Relaxed structures from a DFT study of interstitial W in Ge4Se3S (P-1)

They can include metastable forms and reference structures, such as a clean host or a free molecule. Learned potentials proposed many of the starting structures, and made any amorphous part.

A periodic cell (Ge32S8Se24W, charge +2), relaxed in DD-RSH-CAM:
65
Lattice="-11.7588 0.0165 -0.0215 3.5389 -2.9523 -10.8487 -3.7098 -11.5476 0.0072" pbc="T T T"
Ge -4.865 -4.522 -10.572
Ge -11.941 -13.394 -9.625
Ge -5.987 -13.423 -9.514
Ge -3.451 -10.516 -9.482
Ge -6.871 -7.555 -9.471
Ge -1.078 -7.632 -9.494
Ge 1.293 -4.75 -9.48
Ge -9.291 -10.641 -9.44
Se -2.677 -13.766 -9.271
Se -8.558 -13.94 -9.237
Se -5.984 -10.87 -9.248
Se -0.082 -10.89 -9.211
Se -9.373 -8.087 -9.205
Se -3.575 -7.987 -9.159
Se -6.892 -4.953 -9.167
Se -1.197 -5.109 -9.13
W -5.71 -3.655 -7.245
S -3.029 -10.906 -7.104
S -10.016 -5.213 -7.05
S -8.743 -10.93 -6.97
Se -0.637 -7.999 -6.994
Se -6.514 -7.932 -6.992
S -4.02 -5.166 -6.991
Se -7.889 -2.152 -7.002
Se -1.89 -2.15 -7.026
Ge -3.05 -13.301 -6.764
Ge -6.356 -10.47 -6.739
Ge -0.656 -10.525 -6.738
Ge -9.876 -7.626 -6.713
Ge -4.024 -7.593 -6.654
Ge -1.66 -4.648 -6.598
Ge -8.661 -13.079 -6.158
Ge -7.957 -4.557 -6.232
Ge -8.848 -1.293 -4.546
Ge -10.186 -9.74 -4.182
Ge -11.303 -4.028 -4.202
Ge -4.388 -9.708 -4.115
Ge -7.858 -6.972 -4.13
Ge -2.016 -6.937 -4.135
Ge -5.401 -4.016 -4.125
Ge -3.057 -1.234 -4.107
Se -10.107 -12.365 -3.953
Se -4.303 -12.296 -3.915
Se -11.234 -6.548 -3.85
S -8.813 -3.679 -3.95
S -7.823 -9.364 -3.786
S -2.008 -9.345 -3.804
Se -5.344 -6.561 -3.835
S -3.009 -3.6 -3.826
Se -9.498 -0.649 -1.884
Se -10.777 -9.403 -1.681
Se -11.767 -3.607 -1.689
Se -3.517 -0.714 -1.657
Se -4.882 -9.391 -1.588
Se -8.3 -6.531 -1.627
Se -2.43 -6.485 -1.618
Se -5.887 -3.643 -1.562
Ge -13.307 -9.648 -1.481
Ge -7.407 -9.699 -1.39
Ge -8.362 -4.016 -1.442
Ge -2.529 -3.961 -1.411
Ge -5.984 -1.156 -1.351
Ge -0.219 -1.097 -1.406
Ge -10.829 -6.862 -1.34
Ge -4.937 -6.845 -1.299

A periodic cell (Ge32S8Se24W, charge +2, net moment 4 μB), relaxed in DD-RSH-CAM:
65
Lattice="-11.7588 0.0165 -0.0215 3.5389 -2.9523 -10.8487 -3.7098 -11.5476 0.0072" pbc="T T T"
Ge -11.791 -13.38 -9.587
Ge -5.954 -13.394 -9.51
Ge -9.364 -10.507 -9.45
Ge -1.084 -7.675 -9.532
Ge -6.983 -7.636 -9.505
Ge -3.44 -10.566 -9.426
Ge 1.324 -4.807 -9.407
Ge -4.561 -4.768 -9.311
Se -2.523 -13.792 -9.227
Se -0.119 -10.876 -9.18
Se -9.474 -7.988 -9.155
Se -3.59 -8.029 -9.202
Se -1.212 -5.131 -9.191
Se -5.987 -10.904 -9.146
Se -7.064 -5.092 -9.108
Se -8.389 -13.801 -8.912
S -3.001 -10.919 -7.054
S -8.927 -10.869 -6.981
Se -0.713 -7.954 -7.011
Se -6.54 -7.941 -6.978
S -10.174 -5.08 -7.026
Se -1.587 -2.307 -7.005
Se -7.695 -2.172 -6.985
S -3.973 -5.257 -6.939
Ge -2.783 -13.313 -6.713
Ge -0.64 -10.489 -6.675
Ge -6.567 -10.448 -6.722
Ge -3.983 -7.724 -6.666
Ge -7.694 -4.708 -6.678
Ge -9.989 -7.474 -6.642
Ge -1.441 -4.887 -6.619
Ge -9.016 -13.18 -6.537
Ge -5.447 -4.499 -5.168
Ge -6.289 -12.58 -5.006
Ge -4.285 -9.696 -4.113
Ge -10.278 -9.633 -4.086
Ge -7.964 -6.919 -4.121
Ge -11.343 -3.909 -4.067
Ge -9.079 -1.149 -4.127
Ge -2.059 -6.887 -4.03
W -4.662 -2.285 -3.986
Se -5.428 -6.591 -3.898
Se -4.157 -12.234 -3.824
S -7.901 -9.318 -3.825
S -1.936 -9.315 -3.76
Se -11.294 -6.463 -3.801
S -2.777 -3.758 -3.812
S -8.918 -3.541 -3.848
Se -10.315 -12.173 -3.603
Se -5.774 -3.484 -1.899
Se -3.64 -0.808 -1.905
Se -10.785 -9.296 -1.582
Se -4.924 -9.346 -1.636
Se -8.314 -6.418 -1.624
Se -11.73 -3.579 -1.563
Se -9.482 -0.65 -1.601
Ge -7.448 -9.803 -1.507
Se -2.43 -6.513 -1.527
Ge -8.347 -3.852 -1.539
Ge -13.321 -9.647 -1.417
Ge -2.532 -3.94 -1.442
Ge -10.826 -6.759 -1.293
Ge -4.94 -6.794 -1.281
Ge -0.202 -1.087 -1.237
Ge -5.956 -1.139 -1.029

A periodic cell (Ge32S8Se24W, net moment 2 μB), relaxed in DD-RSH-CAM with forces of up to 0.11 eV/Å left:
65
Lattice="-11.7588 0.0165 -0.0215 3.5389 -2.9523 -10.8487 -3.7098 -11.5476 0.0072" pbc="T T T"
Ge -1.118 -7.713 -9.569
Ge -11.706 -13.433 -9.517
Ge -5.927 -13.439 -9.471
Ge -6.999 -7.555 -9.476
Ge -3.457 -10.59 -9.436
Ge -9.331 -10.48 -9.403
Ge 1.288 -4.834 -9.411
Se -1.267 -5.179 -9.279
Ge -4.542 -4.779 -9.28
Se -2.461 -13.797 -9.245
Se -0.077 -10.907 -9.174
Se -3.625 -8.056 -9.21
Se -5.977 -10.938 -9.104
Se -9.492 -7.952 -9.14
Se -7.051 -5.03 -9.091
Se -8.342 -13.802 -8.804
S -2.974 -10.938 -7.07
S -8.897 -10.83 -6.951
Se -0.745 -8.006 -7.034
Se -6.588 -7.832 -6.964
S -3.949 -5.258 -6.977
S 1.278 -5.041 -7.017
Se -1.48 -2.41 -7.029
Se -7.663 -2.23 -6.938
Ge -2.72 -13.333 -6.74
Ge -0.621 -10.525 -6.683
Ge -6.536 -10.434 -6.658
Ge -4.043 -7.661 -6.679
Ge -1.237 -4.996 -6.687
Ge -10.053 -7.363 -6.633
Ge -7.629 -4.823 -6.581
Ge -9.011 -13.144 -6.433
Ge -5.426 -4.376 -5.286
Ge -6.323 -12.664 -5.13
Ge -8.996 -1.169 -4.177
Ge -10.237 -9.69 -4.122
Ge -4.341 -9.667 -4.127
Ge -7.927 -6.939 -4.116
W -4.597 -2.275 -4.071
Ge -2.112 -6.82 -4.026
Ge 0.363 -3.892 -4.026
Se -4.217 -12.218 -3.892
Se -5.411 -6.512 -3.913
S -7.863 -9.36 -3.811
S -1.99 -9.28 -3.782
Se -11.332 -6.423 -3.8
S -8.941 -3.561 -3.848
S -2.76 -3.768 -3.712
Se -10.255 -12.194 -3.521
Se -5.787 -3.447 -1.923
Se -3.672 -0.839 -1.863
Se -9.509 -0.633 -1.668
Se -10.794 -9.296 -1.621
Se -4.923 -9.345 -1.64
Se -8.324 -6.423 -1.618
Ge -7.434 -9.847 -1.491
Ge -13.336 -9.636 -1.461
Se -2.45 -6.511 -1.506
Ge -8.33 -3.843 -1.547
Se -11.742 -3.56 -1.547
Ge -2.558 -3.93 -1.379
Ge -10.834 -6.766 -1.302
Ge -4.968 -6.776 -1.337
Ge -0.237 -1.058 -1.312
Ge -5.988 -1.137 -0.932

A periodic cell (Ge32S8Se24W, charge -2, net moment 2 μB), relaxed in DD-RSH-CAM with forces of up to 0.11 eV/Å left:
65
Lattice="-11.7588 0.0165 -0.0215 3.5389 -2.9523 -10.8487 -3.7098 -11.5476 0.0072" pbc="T T T"
Ge -5.906 -13.492 -9.576
Ge -1.137 -7.731 -9.547
Ge -11.639 -13.403 -9.421
Ge -3.443 -10.623 -9.4
Ge -6.996 -7.442 -9.443
Ge 1.285 -4.822 -9.394
Ge -4.56 -4.707 -9.4
Ge -9.25 -10.426 -9.285
Se -1.276 -5.2 -9.279
Se -2.422 -13.787 -9.248
Se -0.01 -10.846 -9.185
Se -3.645 -8.084 -9.194
Se -7.089 -4.907 -9.157
Se -8.325 -13.778 -9.095
Se -5.931 -11.014 -9.07
Se -9.486 -7.879 -9.135
S -2.911 -10.974 -7.051
Se -1.484 -2.439 -7.079
Se -0.74 -8.006 -7.019
S -3.961 -5.179 -7.028
S 1.261 -5.002 -7.008
S -8.859 -10.745 -6.884
Se -6.648 -7.533 -6.924
Se -7.689 -2.119 -6.902
Ge -2.691 -13.379 -6.737
Ge -12.307 -10.538 -6.727
Ge -4.116 -7.567 -6.689
Ge -1.25 -4.974 -6.689
Ge -6.437 -10.469 -6.586
Ge -10.048 -7.328 -6.643
Ge -7.551 -5.085 -6.632
Ge -8.988 -13.139 -6.445
Ge -5.444 -4.365 -5.32
Ge -6.417 -12.675 -5.231
Ge -10.215 -9.711 -4.165
Ge -9.024 -1.186 -4.172
Ge -4.326 -9.688 -4.131
Ge -7.902 -6.967 -4.102
Ge -2.123 -6.844 -4.018
Ge 0.307 -3.882 -4.008
W -4.589 -2.316 -4.033
Se -4.279 -12.242 -3.921
Se -5.404 -6.516 -3.881
S -7.836 -9.385 -3.808
S -1.973 -9.312 -3.753
Se -11.35 -6.418 -3.784
S -8.986 -3.559 -3.809
S -2.777 -3.834 -3.663
Se -10.261 -12.214 -3.543
Se -5.844 -3.476 -1.909
Se -3.677 -0.861 -1.843
Se -9.528 -0.652 -1.665
Se -4.915 -9.371 -1.633
Se -10.774 -9.314 -1.643
Se -8.332 -6.43 -1.619
Ge -7.428 -9.869 -1.471
Se -2.442 -6.566 -1.49
Ge -8.371 -3.839 -1.507
Se -11.788 -3.57 -1.529
Ge -13.313 -9.665 -1.42
Ge -2.605 -3.993 -1.354
Ge -0.285 -1.06 -1.362
Ge -10.839 -6.795 -1.294
Ge -4.959 -6.807 -1.319
Ge -6.011 -1.149 -0.947

A periodic cell (Ge32S8Se24W, charge -2), relaxed in DD-RSH-CAM with forces of up to 0.12 eV/Å left:
65
Lattice="-11.7588 0.0165 -0.0215 3.5389 -2.9523 -10.8487 -3.7098 -11.5476 0.0072" pbc="T T T"
Ge -5.921 -13.484 -9.478
Ge -11.683 -13.382 -9.487
Ge -1.123 -7.734 -9.542
Ge -3.445 -10.608 -9.404
Ge -7 -7.443 -9.446
Ge 1.293 -4.817 -9.402
Se -2.458 -13.782 -9.256
Ge -9.276 -10.418 -9.344
Se -1.268 -5.201 -9.294
Ge -4.567 -4.709 -9.313
Se -0.034 -10.829 -9.205
Se -3.637 -8.075 -9.193
Se -9.489 -7.883 -9.129
Se -7.097 -4.912 -9.128
Se -5.936 -11.01 -9.043
Se -8.351 -13.759 -8.82
S -2.921 -10.964 -7.055
Se -0.738 -7.999 -7.014
S -3.948 -5.219 -7.013
S 1.264 -4.998 -7.018
Se -1.476 -2.437 -7.05
Se -7.694 -2.107 -6.969
S -8.849 -10.801 -6.932
Se -6.645 -7.535 -6.921
Ge -2.704 -13.369 -6.735
Ge -12.314 -10.538 -6.731
Ge -4.11 -7.596 -6.673
Ge -1.229 -4.997 -6.707
Ge -10.039 -7.317 -6.626
Ge -7.542 -5.127 -6.597
Ge -6.44 -10.47 -6.548
Ge -9.082 -13.122 -6.39
Ge -5.451 -4.329 -5.319
Ge -6.439 -12.675 -5.213
Ge -9.024 -1.17 -4.167
Ge -10.219 -9.717 -4.142
Ge -4.315 -9.706 -4.121
Ge -7.872 -6.97 -4.086
W -4.611 -2.308 -4.14
Ge -2.153 -6.782 -4.025
Ge 0.291 -3.86 -3.992
Se -4.256 -12.271 -3.911
Se -5.382 -6.529 -3.858
S -7.836 -9.394 -3.807
S -1.972 -9.301 -3.767
Se -11.357 -6.404 -3.795
S -8.975 -3.543 -3.821
S -2.742 -3.896 -3.701
Se -10.249 -12.231 -3.575
Se -5.811 -3.462 -1.963
Se -3.682 -0.878 -1.919
Se -9.505 -0.648 -1.658
Se -4.904 -9.401 -1.627
Se -10.79 -9.298 -1.635
Se -8.323 -6.425 -1.621
Ge -7.422 -9.899 -1.491
Ge -13.341 -9.646 -1.46
Se -2.427 -6.566 -1.486
Ge -8.349 -3.83 -1.541
Se -11.745 -3.58 -1.511
Ge -2.592 -3.97 -1.415
Ge -0.255 -1.071 -1.363
Ge -10.841 -6.768 -1.316
Ge -4.945 -6.831 -1.316
Ge -6.01 -1.146 -0.989

A periodic cell (Ge32S8Se24W, charge -1, net moment 3 μB), relaxed in DD-RSH-CAM:
65
Lattice="-11.7588 0.0165 -0.0215 3.5389 -2.9523 -10.8487 -3.7098 -11.5476 0.0072" pbc="T T T"
Ge -5.971 -13.443 -9.617
Ge -1.123 -7.712 -9.555
Ge -11.677 -13.442 -9.453
Ge -6.991 -7.537 -9.463
Ge -3.477 -10.601 -9.411
Ge 1.282 -4.828 -9.395
Ge -4.533 -4.744 -9.379
Ge -9.304 -10.452 -9.32
Se -1.275 -5.179 -9.262
Se -2.447 -13.793 -9.242
Se -0.055 -10.906 -9.165
Se -3.627 -8.061 -9.202
Se -8.358 -13.798 -9.102
Se -5.995 -10.948 -9.096
Se -9.491 -7.908 -9.144
Se -7.045 -5.01 -9.125
S -2.96 -10.949 -7.056
Se -1.507 -2.396 -7.079
Se -0.734 -8.008 -7.025
S -3.969 -5.206 -7.004
S 1.266 -5.021 -7.006
S -8.944 -10.744 -6.904
Se -6.604 -7.772 -6.947
Se -7.632 -2.214 -6.904
Ge -2.719 -13.351 -6.738
Ge -12.362 -10.517 -6.709
Ge -4.066 -7.609 -6.679
Ge -1.269 -4.965 -6.674
Ge -6.565 -10.447 -6.642
Ge -10.038 -7.342 -6.645
Ge -7.595 -4.852 -6.612
Ge -8.906 -13.159 -6.441
Ge -5.428 -4.373 -5.274
Ge -6.336 -12.724 -5.177
Ge -9.003 -1.189 -4.184
Ge -10.236 -9.695 -4.131
Ge -4.333 -9.681 -4.136
Ge -7.927 -6.948 -4.118
Ge -2.113 -6.833 -4.011
Ge 0.344 -3.888 -4.019
W -4.583 -2.303 -3.998
Se -4.223 -12.233 -3.911
Se -5.406 -6.532 -3.913
S -7.864 -9.367 -3.807
S -1.986 -9.292 -3.758
Se -11.34 -6.419 -3.783
S -8.952 -3.572 -3.831
S -2.741 -3.792 -3.655
Se -10.254 -12.205 -3.53
Se -5.818 -3.472 -1.908
Se -3.653 -0.829 -1.835
Se -9.503 -0.647 -1.67
Se -10.778 -9.303 -1.618
Se -4.92 -9.346 -1.645
Se -8.325 -6.425 -1.616
Ge -7.431 -9.836 -1.475
Se -2.45 -6.546 -1.489
Ge -8.353 -3.842 -1.519
Se -11.748 -3.563 -1.536
Ge -13.319 -9.66 -1.421
Ge -10.832 -6.774 -1.285
Ge -4.969 -6.779 -1.34
Ge -2.559 -3.968 -1.337
Ge -0.24 -1.058 -1.335
Ge -5.99 -1.138 -0.955

A periodic cell (Ge32S8Se24W, charge +1, net moment 3 μB), relaxed in DD-RSH-CAM:
65
Lattice="-11.7588 0.0165 -0.0215 3.5389 -2.9523 -10.8487 -3.7098 -11.5476 0.0072" pbc="T T T"
Ge -1.133 -7.695 -9.57
Ge -11.753 -13.421 -9.532
Ge -5.936 -13.419 -9.467
Ge -7.014 -7.581 -9.488
Ge -3.452 -10.567 -9.437
Ge -9.356 -10.476 -9.421
Ge 1.248 -4.81 -9.417
Se -1.308 -5.152 -9.281
Ge -4.57 -4.787 -9.275
Se -2.505 -13.783 -9.244
Se -0.096 -10.902 -9.162
Se -3.631 -8.035 -9.21
Se -5.984 -10.927 -9.14
Se -9.502 -7.953 -9.136
Se -7.07 -5.062 -9.066
Se -8.373 -13.796 -8.882
S -3.002 -10.921 -7.063
S -8.901 -10.858 -6.954
Se -0.767 -7.976 -7.038
Se -6.583 -7.899 -6.97
S -3.999 -5.248 -6.958
S 1.237 -5.023 -7.025
Se -1.532 -2.356 -6.995
Se -7.662 -2.202 -6.938
Ge -2.76 -13.313 -6.734
Ge -0.649 -10.497 -6.673
Ge -6.538 -10.43 -6.703
Ge -4.032 -7.67 -6.667
Ge -1.278 -4.97 -6.675
Ge -10.078 -7.342 -6.636
Ge -7.697 -4.782 -6.568
Ge -9.006 -13.167 -6.522
Ge -5.49 -4.457 -5.252
Ge -6.267 -12.589 -5.039
Ge -9.021 -1.174 -4.176
Ge -10.233 -9.664 -4.111
Ge -4.307 -9.676 -4.112
Ge -7.934 -6.943 -4.107
Ge -2.094 -6.837 -4.024
Ge 0.401 -3.901 -4.026
W -4.603 -2.319 -4.035
Se -5.412 -6.555 -3.901
S -8.914 -3.569 -3.858
Se -4.157 -12.222 -3.835
S -7.862 -9.356 -3.809
S -1.962 -9.287 -3.772
Se -11.313 -6.438 -3.807
S -2.725 -3.769 -3.758
Se -10.26 -12.198 -3.631
Se -5.748 -3.497 -1.926
Se -3.615 -0.84 -1.886
Se -10.772 -9.306 -1.609
Se -4.907 -9.339 -1.631
Se -8.312 -6.424 -1.611
Se -9.455 -0.639 -1.643
Ge -7.421 -9.836 -1.488
Se -2.435 -6.509 -1.508
Ge -8.323 -3.853 -1.548
Se -11.698 -3.572 -1.547
Ge -13.31 -9.644 -1.448
Ge -2.508 -3.93 -1.405
Ge -10.824 -6.773 -1.3
Ge -4.949 -6.775 -1.309
Ge -0.169 -1.072 -1.249
Ge -5.924 -1.181 -0.982

A periodic cell (Ge32S8Se24W, charge -3, atomic moments summing to 0.8 μB), relaxed in r2SCAN+rVV10:
65
Lattice="-11.7588 0.0165 -0.0215 3.5389 -2.9523 -10.8487 -3.7098 -11.5476 0.0072" pbc="T T T"
Ge -5.939 -13.281 -9.667
Ge -1.127 -7.753 -9.629
Se -1.175 -5.219 -9.566
Ge -4.57 -4.687 -9.592
Ge -11.863 -13.461 -9.487
Ge -6.901 -7.585 -9.451
Ge 1.32 -4.764 -9.515
Se -8.419 -13.715 -9.372
Ge -3.531 -10.574 -9.396
Se -2.578 -13.782 -9.316
Ge -9.235 -10.533 -9.306
Se -3.626 -8.013 -9.251
Se -7.074 -5.033 -9.288
Se -0.05 -10.938 -9.213
Se -9.425 -8.004 -9.218
Se -5.978 -10.871 -9.128
S -10.244 -5.05 -7.221
S -3.903 -5.031 -7.191
Se -0.687 -7.985 -7.109
Se -1.756 -2.355 -7.145
S -3.009 -10.818 -6.99
Se -6.548 -7.567 -6.994
S -8.988 -10.95 -6.891
Ge -1.473 -4.856 -6.943
Se -7.712 -2.109 -6.936
Ge -8.962 -13.352 -6.823
Ge -9.976 -7.336 -6.773
Ge -0.62 -10.511 -6.73
Ge -4.1 -7.465 -6.686
Ge -3.152 -13.16 -6.18
Ge -6.862 -10.365 -5.799
Ge -7.877 -4.371 -5.6
W -3.661 -3.159 -5.531
Ge -6.882 -12.546 -4.438
Ge -5.684 -3.915 -4.378
Ge -4.128 -9.826 -4.305
Ge -10.385 -9.641 -4.198
Ge -7.834 -6.893 -4.171
Ge -12.831 -12.499 -4.073
Ge -2.091 -6.761 -4.09
Ge 0.088 -3.903 -4.109
Se -4.294 -12.332 -3.982
Se -10.3 -12.15 -3.904
Se -11.308 -6.424 -3.873
S -2.39 -4.262 -3.871
S -1.796 -9.557 -3.825
S -7.915 -9.313 -3.84
Se -5.353 -6.525 -3.849
S -9.05 -3.444 -3.739
Se -5.934 -3.53 -1.862
Se -3.524 -0.799 -1.929
Se -4.777 -9.493 -1.769
Se -10.734 -9.281 -1.687
Se -8.319 -6.442 -1.672
Se -11.764 -3.684 -1.574
Se -9.316 -0.739 -1.581
Ge -13.274 -9.722 -1.476
Se -2.418 -6.653 -1.527
Ge -2.537 -4.077 -1.456
Ge -8.383 -3.907 -1.407
Ge -6.037 -1.023 -1.425
Ge -4.937 -6.991 -1.338
Ge -10.82 -6.757 -1.326
Ge -7.186 -9.927 -1.249
Ge -11.68 -1.288 -0.669
